Simulation summary

At the HISS level, a Si vacancy near the SiO₂/4H-SiC interface, with SiO₂ on both polar faces (5.8 Å into the 4H-SiC from interface 1, the Si face, (0001), of 4H-SiC against SiO2, at a site bonded to 4 C) (remark: one site in one model; the same calculation in HSE06 missed its lab check) shows a transition level above valence band of 4H-SiC (-2/-3) of 3.44 eV.